DFT results

| Crystal | Case | Theory | Remark | Fermi contact hyperfine coupling a_iso of ¹⁷O [MHz] | Anisotropic ¹⁷O hyperfine coupling constant b (A∥ = a + 2b) [MHz] | ¹⁷O CQ [MHz] | Integrated spin magnetization in the atom's Voronoi volume [electrons] |
|---|---|---|---|---|---|---|---|
| α-quartz SiO2 | sulfur substitutional on oxygen next to a native oxygen interstitial, charge -1, spin 1/2, about C1 symmetry, nucleus: O with 2 Si at 1.57 to 1.71 Å, 2.72 Å from the atom with the most spin | DD-PBE0 on HSE06 geometries | this charge is never the stable one | -0.64 | -2.26 | -5.45 | 0.014 |